First-principles data

| Crystal | Space group | Case | Theory | Remark | Equilibrium activation energy of diffusion by Zr vacancies, from its most stable site (Zr-rich) [eV] | Equilibrium activation energy of diffusion by Zr vacancies, from its most stable site (B-rich) [eV] |
|---|---|---|---|---|---|---|
| hexagonal ZrB2 (zirconium diboride) | #191 | magnesium impurity atoms dissolved, chemical-potential range limited by precipitation of the pure elements or by vacancies forming spontaneously, without other compounds as competing phases | r2SCAN | this method missed its lab check; may not be converged with the cell's size; this route is in doubt | 10.78 | 7.58 |